Simulation summary

Ca$_{2}$Cu$_{3}$Sn (R-3m) (at the lattice parameters of Ca$_{2}$Pt$_{3}$Sn) was studied in HSE06 hybrid DFT, where its calculated VBM–CBM gap equals 0.0 eV.
Hf$_{2}$WAl$_{3}$ (R-3m) (-1.5% [0001] uniaxial strain) was studied in DFT (PBEsol), where its DOS within ~0.2 eV of E$_{F}$ equals 0.651 states/eV per atom, its E$_{strain}$ equals 2.781 meV/atom and its σ (uniaxial, tension positive) equals -3.577 GPa.